Computed values

Task: estimate the B3LYP-D4/C-PCM with 12 explicit outer waters result for aqueous-phase [WO2(C7H4O3)(OH)(H2O)]− (octahedral, singlet, ligand bound by 1 carboxyl O and 1 phenolic O; ligand, in any protonation state: salicylate).
Answer: mean bond length from W to the ligand's carboxyl O 2.041 Å, mean bond length from W to the ligand's phenolic O 2.077 Å, mean bond length from W to oxo 1.753 Å, mean bond length from W to hydroxide 1.906 Å, mean bond length from W to water 2.322 Å and number of hydrogen bonds donated to the outer waters 3